Formula  System  Functional  Remark  Result
the reaction Si3H8* → SiH3SiH2SiH2* + H* on Si-terminated CoSi2(111) precovered with 16.1 Si per nm²  1.12 nm² cell  r2SCAN+rVV10//rev-vdW-DF2  not checked against measurements  reaction energy for separately adsorbed reactants and products -1.16 eV
Mo (110), bare  reaction MoOCl4 → MoOCl3* + Cl*, supercell area of 1.12 nm²  rev-vdW-DF2//r2SCAN+rVV10  not checked against measurements  reaction energy to the adsorbed products, relative to the separated reactants -6.48 eV
H-transfer step from adsorbed CH3CHC(O)CHCCHC to the Ru(0001) surface, CH3CHC(O)CHCCHC* → CH2CHC(O)CHCCHC* + H*  -  optB88-vdW//rev-vdW-DF2  not checked against measurements  reaction energy for separately adsorbed reactants and products -0.38 eV
reaction of adsorbed SiN(CH3)2 with adsorbed H to give adsorbed HN(CH3)2 and adsorbed Si on the Si-terminated (110) surface of Mo3Si  -  r2SCAN+rVV10//rev-vdW-DF2  not checked against measurements  reaction energy for separately adsorbed reactants and products -0.34 eV